surface reaction Al(CH3)F_ads → AlF_ads + CH3_ads on NiAl(100), Al termination / RPBE//rev-vdW-DF2 (remark: this method puts whole depositions too far uphill) / surface reaction energy ΔE, each adsorbate in its own cell: -0.40 eV
CCCHCHCO(a) → CHCHCC(a) + CO(a) on the rhodium (100) surface / optB88-vdW//rev-vdW-DF2 (remark: not checked against measurements) / surface reaction energy ΔE, each adsorbate in its own cell: -0.50 eV
SiHCl3* → SiHCl2* + Cl* on δ-Ni2Si(100) (axes b < a < c), Ni termination, 22.9 Ni per nm² precoverage, supercell area of 1.05 nm² / r²SCAN+rVV10//rev-vdW-DF2 (remark: not checked against measurements; may include the slab's own magnetism; an adsorbed state may be short-lived; it may split as it lands) / surface reaction energy ΔE, each adsorbate in its own cell: -2.45 eV
surface reaction Al(C2H5)3* + ZrCl4* → Al(C2H5)3Cl* + ZrCl3* on Al-terminated D0_23-ZrAl3(110) / rev-vdW-DF2 (remark: this method puts whole depositions too far uphill) / surface reaction energy ΔE, each adsorbate in its own cell: 0.96 eV
Si(100)-(2×1), with one OH and one H on each dimer, and every OH on the same side of the row, reaction O-H* + O-SiH2(NEt2)* → (O)2SiH2* + HNEt2 (later ligand exchange; following O-H* + SiH2(NEt2)2 → O-SiH2(NEt2)* + HNEt2; the grafted Si is bonded to one O of the surface), 1.18 nm² cell / r²SCAN+rVV10 (remark: not checked against measurements; may be largely strain) / E(separated products) − E(initial state): 0.26 eV / ΔE_rxn to the adsorbed products, prior to product desorption: -0.11 eV / gaseous product desorption energy: 0.37 eV
H2* → 2 H* on PF3-precovered Mo(110) (3.6 PF3/nm²), supercell area of 1.12 nm² / rev-vdW-DF2 (remark: not checked against measurements; it may split as it lands) / surface reaction energy ΔE, each adsorbate in its own cell: -0.92 eV
the reaction PF2* → PF* + F* on Co/Si-terminated CoSi2(110) / r²SCAN+rVV10//rev-vdW-DF2 (remark: not checked against measurements) / surface reaction energy ΔE, each adsorbate in its own cell: -0.54 eV
amorphous SiO2 with 4.1 OH per nm², etch step (*O)3SiF + SF4(g) → (*O)2SiF2 + *OSF3 (SF4 breaking the Si-O back bond), at the Si that starts bonded to F at 1.58, O at 1.60, O at 1.61 and O at 1.63 Å, whose 1.60 Å bond breaks, 1.45 nm² cell / HSE06-D3(BJ)//r²SCAN+rVV10 (remark: not checked against measurements; one patch of a glass that a learned potential made; one site of one small amorphous model; the reference surface relaxed to a lower form; the surface is metastable, as it has a lower form) / ΔE_rxn (separated reactants → product, best site found): -1.61 eV
C–O cleavage step CO(a) → C(a) + O(a) on the Ir(111) facet precovered by CO at a surface density of 7.8 per nm², supercell area of 1.03 nm² / RPBE//rev-vdW-DF2 (remark: not checked against measurements; the layer rearranges into a higher form than its reference, and a lower one may exist) / surface reaction energy ΔE, each adsorbate in its own cell: 1.81 eV
SiH2I2* dissociation to SiH2I* and I* on N(CH3)2-precovered (3.7 nm⁻²), Si-terminated C54-TiSi2(111), supercell area of 1.36 nm² / r²SCAN+rVV10//rev-vdW-DF2 (remark: not checked against measurements; it may split as it lands) / surface reaction energy ΔE, each adsorbate in its own cell: -0.46 eV
the reaction Al(acac)Cl2* → Al(acac)Cl* + Cl* on Al-terminated Ni2Al3(10-11), acac: acetylacetonate / rev-vdW-DF2 (remark: this method puts whole depositions too far uphill) / surface reaction energy ΔE, each adsorbate in its own cell: -0.27 eV
decomposition of surface-bound N2H4 to surface-bound NH2NH and H on Ru(0001) with 2.0 coadsorbed CH2CHCHCH2 per nm², supercell area of 1.02 nm² / optB88-vdW//rev-vdW-DF2 (remark: not checked against measurements) / surface reaction energy ΔE, each adsorbate in its own cell: -0.73 eV
SiI3OC(CH3)(CHC(CH3)(O))(ads) → acac(ads) + SiI3(ads) on NiSi(010) with Ni/Si termination (axes b < a < c), acac: acetylacetonate / rev-vdW-DF2 (remark: not checked against measurements; a lower, chelated state may have been missed; an adsorbate has partly split) / surface reaction energy ΔE, each adsorbate in its own cell: -1.61 eV
reaction Ru(EtCp)2* → Ru(cyclo[C(CH2CH2)CHCHCHCH])(EtCp)* + H* on Al/Ru-terminated RuAl(110) / optB88-vdW//rev-vdW-DF2 (remark: this method puts whole depositions too far uphill; an adsorbate's ring lies on the surface, and has nearly left its metal) / surface reaction energy ΔE, each adsorbate in its own cell: -1.18 eV
adsorbate-free TiN(100), reaction Ta(NMe2)5 → Ta(NMe2)4* + NMe2* (dissociative adsorption), 1.16 nm² supercell / r²SCAN+rVV10 (remark: not checked against measurements; the path was followed in a higher electronic state) / reaction energy from separated reactants to product: -1.88 eV
surface reaction SiCl3OCH(CH3)2_ads → SiCl2OCH(CH3)2_ads + Cl_ads on Ti5Si3(0001), Si/Ti termination / rev-vdW-DF2 (remark: not checked against measurements; the program warned about an electronic state) / surface reaction energy ΔE, each adsorbate in its own cell: -2.31 eV